According to PBEsol, rhombohedral BaGe₂ (R3̄m) (remark: doubtful) has a phonon-limited resistivity at 300 K of 49 μΩ cm.